First-principles data

When a recoiling Sb atom in AlSb [F-43m] (bonded to 4 Al, 144-atom cell at 0 K, kicked along [0.17 -1 0.01], 48° from pointing at a bonded neighbour, on a line that passes 1.8 Å from the Al atom 4.8 Å ahead) is calculated with r²SCAN molecular dynamics (remark: not checked against measurements; from the kinematics of one head-on collision with a free atom), the kinematic threshold energy Eth of incident H ions for any lasting lattice damage is 421 eV, the kinematic threshold energy Eth of incident He ions for any lasting lattice damage is 111 eV, the kinematic threshold energy Eth of incident B ions for any lasting lattice damage is 45.7 eV, the kinematic threshold energy Eth of incident F ions for any lasting lattice damage is 29.3 eV, the kinematic threshold energy Eth of incident Ar ions for any lasting lattice damage is 18.4 eV and the kinematic threshold energy Eth of incident As ions for any lasting lattice damage is 14.5 eV. We ran r²SCAN molecular dynamics on a recoiling B atom in BN (hexagonal BN structure, bonded to 3 N, 192-atom cell at 0 K, at r2SCAN+rVV10's lattice, kicked along [0.82 0.18 -1 0.92], 69° from pointing at a bonded neighbour, on a line that passes 0.7 Å from the B atom 4.3 Å ahead) (remark: not checked against measurements; from the kinematics of one head-on collision with a free atom) and found that its kinematic threshold energy Eth of incident H ions for any lasting lattice damage is 110 eV, its kinematic threshold energy Eth of incident He ions for any lasting lattice damage is 43.4 eV, its kinematic threshold energy Eth of incident B ions for any lasting lattice damage is 34.2 eV, its kinematic threshold energy Eth of incident F ions for any lasting lattice damage is 37.0 eV, its kinematic threshold energy Eth of incident Ar ions for any lasting lattice damage is 51.0 eV and its kinematic threshold energy Eth of incident As ions for any lasting lattice damage is 77.6 eV.